First-principles data

the reaction Ti(N(CH3)2)2Cl2* + Al* → Ti(N(CH3)2)2Cl* + AlCl* on Al-terminated γ-TiAl(110) was studied in harmonic transition-state theory on r2SCAN+rVV10//rev-vdW-DF2 (remark: the same calculation in rev-vdW-DF2 missed its lab check on barriers; the slab's lower magnetic state isn't used), where its log10 of the forward rate constant in s⁻¹ (200 °C, per site at unit coverages) equals 8.1, its log10 of the forward rate constant in s⁻¹ (300 °C, per site at unit coverages) equals 8.9, its log10 of the forward rate constant in s⁻¹ (400 °C, per site at unit coverages) equals 9.5 and its log10 of the backward rate constant in s⁻¹ (300 °C, per site at unit coverages) equals 0.6.
Hf(NMe2)4 adsorbed on Ge(100)-(2×1), with one H on each dimer atom (coverage 0.78 per nm², intact) was studied in r2SCAN+rVV10 (remark: not checked against measurements), where its adsorption energy (negative if bound) equals -0.70 eV.
the elementary step Ti(CH<sub>3</sub>)<sub>2</sub>* + * → Ti(CH<sub>3</sub>)* + CH<sub>3</sub>* on Si-terminated TiSi<sub>2</sub>(111) in the C54 phase was studied in r2SCAN+rVV10//rev-vdW-DF2 (remark: this method puts whole depositions too far uphill), where its reaction energy (each species adsorbed separately) equals -0.41 eV.
Within DFT (PBEsol), the bcc W Σ33(554)[1-10] STGB (remark: the same calculation in r2SCAN missed its lab check) is found to have a grain boundary energy of 2.648 J/m².
Within r2SCAN on HSE06 geometries, the As<sub>Si</sub>-O<sub>i</sub> associate in α-quartz silicon(IV) oxide (P3<sub>2</sub>21, #154) (charge 0, spin 1/2, about C1 symmetry, nucleus: Si with 4 O at 1.61 to 1.62 Å, 3.02 Å from the atom with the most spin) (remark: the isotropic part lacks core polarization) is found to have an isotropic ²⁹Si hyperfine coupling a of 0.13 MHz and an axial ²⁹Si hyperfine coupling b (A∥ = a + 2b) of -0.45 MHz.
The etch step (*C)3SiH + CF3(g) → (*C)3Si• + CHF3(g) (CF3• taking H) on (0001) face of 4H-SiC with one hydrogen atom bonded to every surface silicon atom (periodic slab with a lateral area of 0.98 nm²) was studied in rev-vdW-DF2//r2SCAN+rVV10 (remark: r2SCAN+rVV10 missed its lab check on barriers; on the hexagonally stacked one of this polytype's two terraces; semilocal DFT tends to lower or remove radicals' barriers), where its activation barrier (from the adsorbed state) equals 0.03 eV, its transition-state energy (relative to the separated reactants) equals -0.13 eV, its reverse barrier (from the adsorbed products) equals 0.79 eV and its overall barrier (largest rise from any state to a later one, desorption included) equals 0.15 eV.
An In atom (bonded to 5 O; 3.50 Å from the defect) at an O vacancy holding one H (charge +1; as H on metal; the missing O was bonded to 1 In and 2 Ga; nearest metals Ga at 2.1 Å, In at 2.3 Å, Ga at 2.7 Å, Ga at 3.3 Å and In at 3.5 Å) in amorphous indium-gallium oxide (3:1 In:Ga) was studied in LAK on r2SCAN geometries (remark: such values missed their lab check, which had only other elements; a learned potential made the glass), where its quadrupole coupling C_Q of ¹¹⁵In equals -193 MHz.
the bond scission of adsorbed NBN that gives BN* and N* on molybdenum (110) was studied in harmonic transition-state theory on optB88-vdW//rev-vdW-DF2 (remark: the same calculation in rev-vdW-DF2 missed its lab check on barriers), where its log10 of the forward rate constant in s⁻¹ (200 °C) equals 3.1, its log10 of the forward rate constant in s⁻¹ (300 °C) equals 4.9, its log10 of the forward rate constant in s⁻¹ (400 °C) equals 6.2 and its log10 of the backward rate constant in s⁻¹ (300 °C, per site at unit coverages) equals 2.4.
Within LAK + Boltzmann transport with a constant mean free path, Pb<sub>3</sub>Lu<sub>5</sub> (P6<sub>3</sub>/mcm, #193) (geometry optimized at the r²SCAN level) (remark: the same calculation in r2SCAN missed its lab check) is found to have an apparent carrier density from the size of the mean Hall coefficient at 295 K of 0.969 ×10²² cm⁻³ and a Hall mobility at 295 K per nm of mean free path of 1.58 cm²/(V s).
Within LAK on r2SCAN geometries, a Zn atom (bonded to 4 O; 2.96 Å from the defect) at an O vacancy holding two H (charge +2; as one H on metal and a hydroxyl; the missing O was bonded to 2 In and 1 Ga; nearest metals Ga at 1.9 Å, In at 2.0 Å, In at 2.3 Å, Ga at 3.3 Å and Zn at 3.6 Å) in a-InGaZnO<sub>4</sub> (cooling rate 3 K/ps) (remark: such values missed their lab check; a learned potential made the glass) is found to have a quadrupole coupling C_Q of ⁶⁷Zn of 32.1 MHz.
Within r2SCAN ΔSCF on r2SCAN+rVV10 geometries, a C atom (bonded to N and 2 C; C-N 1.35 Å, C-C 1.40 to 1.41 Å) of intact adsorbed benzotriazole on clean α-Al<sub>2</sub>O<sub>3</sub>(0001) slab (adsorbed at an areal density of 0.73/nm²) (remark: its lab check passed, but had no case like this) is found to have a core-level C 1s binding energy (from the vacuum level of the adsorbate-free surface, calibrated to one measured line) of 291.30 eV.
subsurface B_i in Cu(111) (areal boron concentration 2.0 nm⁻², lowest-energy configuration with the atom 2.15–4.3 Å below the surface) was studied in rev-vdW-DF2 (remark: this method missed its lab check on pure metals), where its absorption energy (B taken from gaseous BH3 minus 3/2 H2, negative if exothermic) equals 0.61 eV and its energy relative to B on the surface equals -0.36 eV.
The etch step Cl2(g) → Cl (held as an anion, near the surface but with no covalent bond to it) + Cl (on the site's own Ge and its neighbour Si), with the surface's Ge-Si (the named bond) parted (the first reaction of Cl2 near the Ge-Si dimer bond of (*Si)2(*SiCl)GeCl) on Si0.5Ge0.5(100)-(2×1), with one Cl on each dimer atom (at a site where one Si atom starts bonded to Cl at 2.04, Ge at 2.38, Ge at 2.39, Ge at 2.46 Å, 1.22 nm² cell) was studied in r2SCAN+rVV10 (remark: this method missed its lab check on barriers; another bond may react more easily; one random arrangement of the alloy), where its activation barrier (from the adsorbed state) equals 0.54 eV, its transition-state energy (relative to the separated reactants) equals 0.33 eV, its reverse barrier equals 0.62 eV and its overall barrier (largest rise from any state to a later one) equals 0.54 eV.
Bis(cyclopentadienyl)dimethylhafnium adsorbed on a full inhibitor layer of acetylacetone (enol) (bound by Hacac + NH2* → C5H7O2* + NH3; 3.4 per nm²), less one molecule per cell, on amorphous Si<sub>3</sub>N<sub>4</sub> with 4.3 NH<sub>2</sub> and 4.3 NH per 100 Å² of surface (lateral cell area: 1.16 nm²) was studied in transition-state theory on r2SCAN+rVV10 (remark: not checked against measurements; one patch of a glass that a learned potential made; the slab has a lower form; with estimated vibrations), where its Arrhenius activation energy of molecular desorption (250 °C) equals 0.70 eV, its log10 of the prefactor of molecular desorption in s⁻¹ (250 °C) equals 17.8, its log10 of the rate constant of molecular desorption in s⁻¹ (150 °C) equals 9.4, its log10 of the rate constant of molecular desorption in s⁻¹ (250 °C) equals 11.0 and its log10 of the rate constant of molecular desorption in s⁻¹ (350 °C) equals 12.1.
gaseous Hdmap (name: 1-dimethylamino-2-propanol) was studied in binary-encounter-Bethe (BEB) theory on Hartree-Fock orbitals with an ωB97M-V threshold (remark: not checked against measurements), where its total electron-impact ionization cross section at 70 eV equals 16.6 Å², its total electron-impact ionization cross section at 100 eV equals 16.5 Å², its total electron-impact ionization cross section at 200 eV equals 13.4 Å², its total electron-impact ionization cross section at 500 eV equals 7.97 Å² and its total electron-impact ionization cross section at 1000 eV equals 4.86 Å².
The reaction aniline → NHPh* + H* (by N-H scission, with the H going to the surface's O) on Ru(0001), with a quarter layer of O in hcp hollows (2×2) (1.01 nm² cell) was studied in RPBE//r2SCAN+rVV10 (remark: not checked against measurements), where its reaction energy (from the separated reactants to the adsorbed products) equals 0.63 eV.
Within B3LYP-D4/C-PCM, Ge–Si bond cleavage in Ge(SiH<sub>3</sub>)<sub>2</sub>F-SiH<sub>3</sub> (a cluster model of SiGe) by OH⁻ in aqueous solution (extra explicit waters: 3, etchant: 1 M, mechanism: associative) (remark: this method missed its lab check; ωB97M-V's barriers for Ge and SiGe are far above those from measured etch rates) is found to have a Gibbs energy rise at 25 °C (between the two points that set ωB97M-V's barrier) of 135.1 kJ/mol.
Within ωB97M-V/SMD//B3LYP-D4, the aqueous cleavage of the Al-O bond of Al(OH)2(H2O)-OSi(OH)3 (a cluster model of a silicate of Al) by H3PO4 (3 further explicit waters, etchant at 1 mol/L, a path on which the metal first binds the new group) (remark: this method missed its lab check; the metal has fewer neighbors than in many solids, so may react far more easily than its film; the metal may hold too few waters; ωB97M-V's barriers on metals are below measured ones; forms with a further bridge, which can be much lower, were left out) is found to have a Gibbs energy barrier at 25 °C (largest rise from the reactants or any minimum reached first) of 41.7 kJ/mol and a log10 of the Eyring rate per bond in s⁻¹ (25 °C, 1 mol/L of etchant) of 5.5.
Within LC-ωPBE-D3(BJ)/SMD//B3LYP-D4, Sn–O bond scission in Sn(OH)<sub>3</sub>-OSn(OH)<sub>3</sub>, a molecular model of SnO<sub>2</sub>, via acidic hydrolysis with H<sub>3</sub>O⁺ in water (hydrolytic pathway, 1 M etchant, 4 added explicit waters) (remark: this method missed its lab check; the metal has fewer neighbors than in many solids, so may react far more easily than its film; the metal may hold too few waters; ωB97M-V's barriers on metals are below measured ones; forms with a further bridge, which can be much lower, were left out) is found to have a Gibbs energy barrier at 25 °C (largest rise from the reactants or any minimum reached first) of 45.0 kJ/mol and a log10 of the Eyring rate per bond in s⁻¹ (25 °C, 1 mol/L of etchant) of 4.9.
Within DFT (r2SCAN), the Rh(111)/Si-terminated 3C-SiC(111) coincidence interface containing O (lowest-energy site, one solute atom per 0.75 nm², 4:3 surface unit cell match, twist angle 30°, SiC strain 0.7% and 0.7%) (remark: an idealized interface, with no sites tried inside the SiC) is found to have a shortest O-Si distance from the solute of 1.66 Å, a shortest O-Rh distance from the solute of 2.04 Å, a Bader charge of the O solute of -1.31 e, a Hirshfeld magnetic moment of the O solute of 0.00 μB and a Voronoi volume of the O solute of 13.7 Å³.
Within r2SCAN+rVV10//rev-vdW-DF2, the bond scission of adsorbed CH<sub>2</sub>CNCH that gives CHCNCH* and H* on iridium (111) (remark: the same calculation in rev-vdW-DF2 missed its lab check) is found to have an activation barrier from the adsorbed reactant of 0.30 eV.
the scission of the Si-N bond of Si(NHSiH<sub>3</sub>)<sub>2</sub>(OH)-NHSiH<sub>3</sub> (a Si3N4 model cluster) by OH⁻ in aqueous solution (extra explicit waters: 3, etchant: 1 M, mechanism: associative) was studied in DLPNO-CCSD(T)/CBS//B3LYP-D4 plus ωB97M-V/SMD solvation (remark: this method missed its lab check), where its Gibbs energy of the reactant complex relative to the separated reactants (25 °C) equals -8.9 kJ/mol, its Gibbs energy of the first transition state relative to the separated reactants (Si-O forms, 25 °C) equals 52.4 kJ/mol, its Gibbs energy of the first intermediate relative to the separated reactants (adduct, 25 °C) equals 21.2 kJ/mol, its Gibbs energy of the second transition state relative to the separated reactants (H transfer, 25 °C) equals 53.4 kJ/mol, its Gibbs energy of the second intermediate relative to the separated reactants (adduct, 25 °C) equals 54.5 kJ/mol and its Gibbs energy of the product complex relative to the separated reactants (25 °C) equals -36.0 kJ/mol.
Within ωB97M-V//ωB97X-D3(BJ), the gas-phase oxidative addition Rh(CH2CHCH2)(CO)2 + SiH2Cl2 → Rh(CH2CHCH2)(SiH2Cl)Cl(CO)2 (remark: this method missed its lab check on activation energies) is found to have an activation enthalpy at 298 K (from separated reactants, singlet path) of 67.0 kJ/mol.
Within HISS, N<sub>O</sub> in monoclinic hafnium(IV) oxide (P2<sub>1</sub>/c, #14) (O site in a shell of 3 Hf, mean radius 2.08 Å, charge states +1 and 0 with net moments of 0 μB and 1 μB respectively) (remark: one charge is never the lowest (negative U); a lower electronic state was found; one vibration describes it poorly; the host also self-traps holes; such barriers missed their lab check, and real ones can be far lower) is found to have a classical capture barrier from the configuration-coordinate curves (hole capture at charge 0) of 0.08 eV.